{"compound": "AlN", "system": "As incorporated on the Al sublattice, charge -3, spin 1/2, about C1 symmetry, nucleus: N with 3 Al at 1.79 to 1.81 Å, 2.57 Å from the atom with the most spin", "method": "HSE06", "remark": "this charge is never the stable one", "principal ¹⁴N hyperfine value (smallest in size) [MHz]": 34.1, "principal ¹⁴N hyperfine value (middle in size) [MHz]": 34.1, "principal ¹⁴N hyperfine value (largest in size) [MHz]": 59.7, "core-polarization part of the isotropic ¹⁴N hyperfine coupling [MHz]": -8.10}
{"compound": "(0001) surface of β-Si3N4 covered by 6.0 NH2 and 6.0 NH per nm²", "system": "reaction N-H* + N-Si(SiCl3)Cl2* → (N)2Si(SiCl3)Cl* + HCl (later ligand exchange; following N-H* + Si2Cl6 → N-Si(SiCl3)Cl2* + HCl; the grafted Si is bonded to one NH of the surface; SiCl3 = trichlorosilyl), 1.50 nm² simulation cell", "method": "transition-state theory on ωB97M-V//r2SCAN+rVV10 with a CCSD(T) cluster correction", "remark": "r2SCAN+rVV10 missed its lab check on barriers; may be largely strain; the products lie above the transition state; the saddle may be that of another motion", "log10 of the rate constant of crossing the barrier in s⁻¹ (100 °C)": -5.0, "log10 of the rate constant of crossing the barrier in s⁻¹ (200 °C)": -0.9, "log10 of the rate constant of crossing the barrier in s⁻¹ (300 °C)": 1.7, "log10 of the rate constant of crossing the barrier in s⁻¹ (400 °C)": 3.6}
{"compound": "alpha-quartz SiO2", "space_group": "P3221", "system": "C on Si's site next to S on O's site, charge +1, C1 symmetry", "method": "HSE06 at r2SCAN's lattice", "mean distance from C to 3 O neighbours (for the defect's C) [Å]": 1.277}
{"compound": "amorphous InGaZnO4", "system": "O atom (bonded to 2 Ga and 1 Zn; 3.18 Å from the defect) at an O vacancy holding one H (charge -1; as H on metal; the missing O was bonded to 1 In, 1 Ga and 1 Zn; nearest metals Ga at 1.4 Å, In at 1.7 Å, Zn at 2.2 Å, Zn at 3.3 Å and In at 3.5 Å)", "method": "HSE06 on r2SCAN geometries", "remark": "such values missed their lab check; a learned potential made the glass; metals trap two of the electrons, and in HSE06 such forms are almost never as stable as charge +1", "quadrupole coupling C_Q of ¹⁷O [MHz]": 4.08}